DFT results

r²SCAN on HSE06 geometries run on β-Si3N4 in P63/m, vacancy of N next to a vacancy of Si, charge +1, spin 1, on the N site with 3 Si at a mean 1.73 Å, about C1 symmetry, nucleus: N with 3 Si at 1.73 to 1.75 Å, 2.61 Å from the atom with the most spin (remark: in a test radical the isotropic part was over 25% off the all-electron value) finished: ¹⁴N isotropic hyperfine coupling constant = 6.17 MHz, ¹⁴N dipolar HFCC A_dip (A∥ = A_iso + 2A_dip) = 2.82 MHz